DFT results

## interstitial O at the coincidence interface of tetragonal WSi2(110) with Ti-terminated TiN(111), one solute atom per 0.71 nm², with TiN strained 1.2% and 0.4% to fit a 4:9 surface-cell match at 0.2° rotation
r2SCAN meta-GGA results
remark: not checked against measurements; an idealized interface, with no sites tried inside the TiN; the conductor would break within itself first
free-surface segregation energy from an interstitial site in bulk WSi2 (negative if bound) (solute on the WSi2 fracture surface): -4.97 eV

## interstitial H at the coincidence interface of tetragonal WSi2(110) with Ta-terminated WC-type TaN(0001), one solute atom per 0.71 nm², matched at 4:9 surface cells, rotated by 0.2°, TaN strained by 3.1% and 2.3%
r2SCAN meta-GGA results
remark: not checked against measurements; an idealized interface, with no sites tried inside the TaN; the host has moments that may be an artifact; the conductor would break within itself first
free-surface segregation energy from an interstitial site in bulk WSi2 (negative if bound) (solute on the TaN fracture surface): -3.04 eV